Calculations on a C atom (in a molecule with no bond to the surface; bonded to 2 C and N) of intact adsorbed aniline on trimethylsilylated α-cristobalite SiO2(101) (2.4 OSiMe3/nm², 2.4 OH/nm²) (adsorbed at an areal density of 0.61/nm²) with HSE06 ΔSCF on r²SCAN+rVV10 geometries (remark: not checked against measurements; one of several forms of this termination) yield a C 1s binding energy shift vs. C bound to N and 2 C in gaseous aniline of -0.96 eV.